Simulation summary

1. bare TiN(100), reaction Ru(EtCp)(dmpd) → Ru(dmpd)* + EtCp* (Ru(EtCp)(dmpd) = (2,4-dimethylpentadienyl)(ethylcyclopentadienyl)ruthenium) at a full inhibitor layer of butanal (bound by butanal → C4H7O* + ½ H2; 5.6 per nm²), 1.78 nm² cell: r2SCAN+rVV10 (remark: not checked against measurements; a surface atom is drawn up, over an unknown barrier; from a constrained structure, not a true saddle) E$_{TS}$ relative to the separated reactants 6.10 eV, activation energy from the adsorbed state 6.67 eV, transition-state destabilization by the inhibitor (positive if raised), inhibited minus uninhibited surface at their respective best sites 5.83 eV
2. bare Cu(111), reaction Hf(NEtMe)4 → Hf(NEtMe)3* + NEtMe* (Hf(NEtMe)4 = tetrakis(ethylmethylamido)hafnium) at a full inhibitor layer of butanethiol (bound by BuSH → C4H9S* + ½ H2; 6.1 per nm²), less one molecule per cell,, 1.48 nm² cell: optB88-vdW//r2SCAN+rVV10 (remark: not checked against measurements; a surface atom is drawn up, over an unknown barrier; from a constrained structure, not a true saddle) E$_{TS}$ relative to the separated reactants 2.47 eV, activation energy from the adsorbed state 3.41 eV, transition-state destabilization by the inhibitor (positive if raised), inhibited minus uninhibited surface at their respective best sites 3.58 eV